Calculated properties

AuAlSe2 [P3m1, no. 156] (constrained to the AuGaSe2 lattice) was studied in r2SCAN meta-GGA, where its D(E) averaged from about 0.2 eV below to about 0.2 eV above E_F equals 0.159 states/eV per atom and its mean Fermi speed equals 3.529 10⁵ m/s.
Within PBE+D3(BJ), ZrSnS3Se [P3m1, no. 156] (remark: doubtful) is found to have a D(E) averaged from about 0.2 eV below to about 0.2 eV above E_F of 0.152 states/eV per atom.
Within PBE+rVV10L, 1H-CaAlSi [P-6m2] (+1.5% biaxial strain in the (0001) plane) is found to have a D(E) averaged from about 0.2 eV below to about 0.2 eV above E_F of 0.340 states/eV per atom, a mean Fermi speed of 6.698 10⁵ m/s, an E_strained − E_unstrained of 5.989 meV per atom and a ⟨σ_∥⟩ (tension positive) of 2.839 GPa.
Within DFT (PBE), Co2InSb [P2_1, no. 4] (at 4 GPa) (remark: doubtful) is found to have a D(E) averaged from about 0.2 eV below to about 0.2 eV above E_F of 0.485 states/eV per atom.